Calculated properties

When a neutral magnesium interstitial ($\mathrm{Mg_{i}}$) in MgFe$_{2}$P$_{2}$O$_{8}$ (P1) (calculated in a cell of 26 atoms) is calculated with TASK, the total magnetic moment per cell is 14 Bohr magnetons and the largest single-site spin moment (m$_{max}$) is 3.688 Bohr magnetons.
We ran r2SCAN+rVV10 on cobalt replacing iron (CoFe) (site 2 of 2) in Fe$_{2}$TlSnO$_{6}$ (R3) (on 1 of 8 sublattice sites) and found that its largest single-site spin moment (m$_{max}$) is 3.890 Bohr magnetons.
When platinum replacing copper (PtCu) in CaCu$_{2}$Si (P6$_{3}$/mmc) (on 1 of 16 sublattice sites) is calculated with r2SCAN-L (remark: doubtful: it includes the strain energy of another functional's geometry), the ΔE$_{sub}$ is -1.1 eV.
When a (11$\bar{2}$0)-oriented surface of PtPd$_{3}$ (P$\bar{6}$m2) (5.5 Å thin film) is calculated with DFT-r2SCAN, the E$_{surf}$ is 1.9 J/m^2.
When neutral lanthanum on the yttrium site (LaY) (site 1 of 2) in LaY$_{3}$Te$_{4}$ (Cmmm) (supercell size: 32 atoms, reference: pure elements) is calculated with SevenNet-0 (machine-learned potential), the defect formation energy is -0.3 eV.
We ran vdW-DF-cx on CsMgInAs2 (C2/m) and found that its harmonic average of the effective mass of holes over crystal directions is 0.889 m₀.
We ran DFT-PBEsol on a neutral zirconium-site vacancy (VZr) (site 2 of 2) in a sheet of Zr$_{3}$TaSe$_{8}$ (calculated in a cell of 36 atoms) and found that its work function is 5.6 eV.
We ran DFT-PBEsol on TaCu2Zn3 (P4/mmm) and found that its electronic density of states near the Fermi level (within about 0.4 eV) is 0.347 states/eV per atom.
When scandium replacing hafnium (ScHf) (next to 6 Au and 4 Rh) in Hf$_{2}$RhAu$_{3}$ (P4mm) (on 1 of 8 sublattice sites) is calculated with DFT-PBEsol, the electronic density of states near the Fermi level (within about 0.4 eV) is 0.445 states/eV per atom.
We ran DFT-r2SCAN on cobalt antimony sulfide (CoSbS) (P2$_{1}$/c) (remark: doubtful: the average over energy may be far from the value at the Fermi level itself, and can even change the other way) and found that its electronic density of states near the Fermi level (within about 0.4 eV) is 0.185 states/eV per atom.
We ran PET-MAD-S 1.6+D3(BJ) (machine-learned potential) on Nb substituting for V in ScVO4 (Cmcm) (1 in 6) and found that its ΔE$_{sub}$ is -0.6 eV.
When a neutral aluminum-site vacancy (VAl) (site 1 of 5) in Ru$_{2}$Co$_{2}$PtAl$_{5}$ (P4mm) (supercell size: 40 atoms, reference: pure elements) is calculated with DFT-PBEsol, the defect formation energy is 2.7 eV.
We ran SCAN+rVV10 on niobium replacing silicon (NbSi) in tetragonal yttrium disilicide (on 1 of 20 sublattice sites) (remark: doubtful: it includes the strain energy of another functional's geometry) and found that its ΔE$_{sub}$ is 0.7 eV.
We ran HLE17 on Sb substituting for Se (next to 4 Ca and 1 Sn) in Ca2SnSe4 (Pbam) (1 in 16) and found that its theoretical largest spacing between adjacent energy levels near the Fermi level is 0.301 eV and its theoretical ε(lowest unoccupied) − ε(highest occupied) is 0.000 eV.
We ran DFT-r2SCAN on Mo3CAs (Cmcm) and found that its E$_{form}$ is -0.1 eV/atom.
We ran LDA (VWN) on a (001)-oriented surface of SrCa$_{2}$Te$_{3}$ (Immm) (6.8 Å thin film) and found that its theoretical energy band gap is 0.7 eV.
We ran DFT-r2SCAN on a (110)-oriented surface of HfIrCoIn (F$\bar{4}$3m) (6.7 Å thin film) and found that its magnetic moment per atom is 0.2 Bohr magnetons per atom.
When boron replacing carbon (BC) (next to 1 Cr and 5 Ti) in CrTi$_{3}$C$_{2}$N$_{2}$ (P4mm) (on 1 of 8 sublattice sites) is calculated with PBEsol+DMFT, the max. long-lived d moment (PM state) is 2.405 Bohr magnetons and the maximum instantaneous local moment of a d shell is 2.789 Bohr magnetons.
When strontium replacing lead (SrPb) in Na$_{2}$PbI$_{4}$ (Cmmm) (on 1 of 4 sublattice sites) is calculated with DFT-HSE06, the theoretical largest spacing between adjacent energy levels near the Fermi level is 3.687 eV and the theoretical ε(lowest unoccupied) − ε(highest occupied) is 3.687 eV.
When a (010)-oriented surface of FeSeS (P2$_{1}$/c) (5.5 Å thin film) is calculated with HISS, the electron affinity (EA) is 3.8 eV.
When LaCoGe$_{2}$ (Cmcm) is calculated with DFT-PBEsol, the volume per atom is 19 A^3/atom.
We ran DFT-r2SCAN on a (0001)-oriented surface of Nb$_{2}$Co$_{3}$Zn$_{2}$ (R$\bar{3}$m) (6.3 Å thin film) (remark: doubtful) and found that its work function is 4.7 eV.
We ran DFT-HSE06 on a (010)-oriented surface of Cd$_{4}$ZnTe$_{5}$ (Cm) (9.0 Å thin film) and found that its IP is 5.8 eV.
We ran HISS+SOC on a (010)-oriented surface of Ag$_{2}$CdSiS$_{3}$Se (Cm) (11.7 Å thin film) (remark: doubtful: it includes the strain energy of another functional's geometry) and found that its E$_{surf}$ is 0.4 J/m^2.
We ran DFT-PBEsol on indium replacing gallium (InGa) (8-fold site) in Co$_{5}$Ga$_{3}$ (Cmmm) (on 1 of 12 sublattice sites) (remark: doubtful: two programs disagree under PBEsol) and found that its ΔE$_{sub}$ is 1.3 eV.
When Mn2Ag13Bi6O18 (R3m) (close pair) is calculated with DFT-HSE06 (remark: doubtful: it includes the strain energy of another functional's geometry), the energy change ΔE on forming the pair from isolated defects is 1.661 eV.
We ran DFT-HSE06 on a sheet of Nb$_{2}$AgF$_{12}$ and found that its work function is 9.0 eV.
When MnCuGa (P$\bar{6}$2m) is calculated with DFT-HSE06 (remark: doubtful: it includes the strain energy of another functional's geometry), the E$_{form}$ is -0.1 eV/atom.
We ran rev-vdW-DF2 on Au substituting for Ag (site 1 of 4) in Ag5Al7 (Pm) (1 in 10) (remark: doubtful) and found that its electronic density of states near the Fermi level (within about 0.4 eV) is 0.277 states/eV per atom.
We ran DFT-r2SCAN on Al$_{2}$NP (R3m) and found that its a is 3.458 Å, its c-axis lattice parameter is 17.35 Å, its density ρ is 2.743 g cm⁻³, its mean nearest-neighbour distance is 2.025 Å and its shortest interatomic contact is 1.896 Å.
We ran AM05 on Mn$_{2}$AgAuCu$_{2}$Al$_{2}$ (P$\bar{4}$m2) (remark: doubtful) and found that its electronic density of states near the Fermi level (within about 0.4 eV) is 0.346 states/eV per atom and its degree of spin polarisation around E$_{F}$ is -20.28 %.
When Mn$_{3}$FePt$_{4}$Ni$_{5}$ (Cm) is calculated with DFT-r2SCAN (remark: not the ground state), the volume per atom is 13 A^3/atom.